Computed values

With DFT-r2SCAN, we obtain for the (11-20) surface of Pb4S2SeTe [No. 160] (film 6.6 angstroms in thickness) (remark: doubtful: it includes the strain energy of another functional's geometry) a surface energy γ of 0.45 J/m^2.

Calculations on Al3GaSb4 [No. 215] with DFT-PBE yield a bulk modulus K of 49 GPa.